Simulation summary

Within r2SCAN+rVV10, a free-standing HfO2 slab (parent phase: monoclinic P21/c, orientation: (110), cation layers: 8) (NH3 adsorbed on both faces, 3 per 38 Å² on each) (remark: not checked against measurements) is found to have an interlayer relaxation between cation layers 1 and 2 relative to the bulk (numbered from the surface, averaged over both faces) of -4.8 %, an interlayer relaxation between cation layers 2 and 3 relative to the bulk (numbered from the surface, averaged over both faces) of 1.8 %, an interlayer relaxation between cation layers 3 and 4 relative to the bulk (numbered from the surface, averaged over both faces) of -1.3 % and an interlayer relaxation between cation layers 4 and 5 relative to the bulk (numbered from the surface, averaged over both faces) of 0.7 %.
Within r2SCAN+rVV10, a t-Hf0.5Zr0.5O2 (001) slab in vacuum (P42/nmc, 8 cation layers) (2 O replaced (2 F for each) per 26 Å² surface cell per side, layer-by-layer Hf/Zr ordering, indices of the 3.6 × 3.6 × 5.2 Å bulk cell) (remark: not checked against measurements; the film left that phase as it relaxed, and what it became depends on the search) is found to have an interlayer relaxation between cation layers 1 and 2 relative to the bulk (numbered from the surface, averaged over both faces) of -1.2 %, an interlayer relaxation between cation layers 2 and 3 relative to the bulk (numbered from the surface, averaged over both faces) of -2.1 %, an interlayer relaxation between cation layers 3 and 4 relative to the bulk (numbered from the surface, averaged over both faces) of -1.9 % and an interlayer relaxation between cation layers 4 and 5 relative to the bulk (numbered from the surface, averaged over both faces) of -2.0 %.
Within r2SCAN+rVV10, a freestanding (001)-oriented ZrO2 thin film 6 cation layers thick, cut from the ferroelectric orthorhombic Pca2_1 phase (polar axis c, with 1 × (O²⁻ added on the positive face and O²⁻ taken off on the negative face) per 27 Å² cell, faces named by its polarization as cut) (remark: not checked against measurements; the film left that phase as it relaxed, and what it became depends on the search) is found to have a percentage change from bulk in the separation of cation layers 1 and 2 (labelled from the positively polarised face) of 3.6 %, a percentage change from bulk in the separation of cation layers 2 and 3 (labelled from the positively polarised face) of 3.4 %, a percentage change from bulk in the separation of cation layers 3 and 4 (labelled from the positively polarised face) of 3.5 %, a percentage change from bulk in the separation of cation layers 4 and 5 (labelled from the positively polarised face) of 3.9 % and a percentage change from bulk in the separation of cation layers 5 and 6 (labelled from the positively polarised face) of 4.5 %.
Within r2SCAN+rVV10, an unsupported (110) nanosheet of 10 cation layers taken from cubic rock-salt MgO (Fm-3m) (2×2 cell, with 1 × (O replaced by 2 F) on each face per 50 Å² cell) (remark: not checked against measurements) is found to have an interlayer relaxation between cation layers 1 and 2 relative to the bulk (numbered from the surface, averaged over both faces) of -6.7 %, an interlayer relaxation between cation layers 2 and 3 relative to the bulk (numbered from the surface, averaged over both faces) of 3.3 %, an interlayer relaxation between cation layers 3 and 4 relative to the bulk (numbered from the surface, averaged over both faces) of -1.0 %, an interlayer relaxation between cation layers 4 and 5 relative to the bulk (numbered from the surface, averaged over both faces) of 0.5 % and an interlayer relaxation between cation layers 5 and 6 relative to the bulk (numbered from the surface, averaged over both faces) of -0.2 %.
Within r2SCAN+rVV10, a free-standing (210)-cut slab of Pbca TiO2 (brookite) containing 4 layers of metal atoms (9.2 x 5.4 x 5.1 Å reference cell for hkl, uncovered surfaces) (remark: this method missed its lab check) is found to have an interlayer relaxation between cation layers 1 and 2 relative to the bulk (numbered from the surface, averaged over both faces) of -0.4 % and an interlayer relaxation between cation layers 2 and 3 relative to the bulk (numbered from the surface, averaged over both faces) of -0.8 %.
a free-standing SnO2(100) thin film (rutile, P42/mnm, 6 cation layers) (2×1 in-plane cell, uptake of 2 NH3 per face per 30 Å²) was studied in r2SCAN+rVV10 (remark: not checked against measurements), where its interlayer relaxation between cation layers 1 and 2 relative to the bulk (numbered from the surface, averaged over both faces) equals 1.0 %, its interlayer relaxation between cation layers 2 and 3 relative to the bulk (numbered from the surface, averaged over both faces) equals 0.1 % and its interlayer relaxation between cation layers 3 and 4 relative to the bulk (numbered from the surface, averaged over both faces) equals 0.1 %.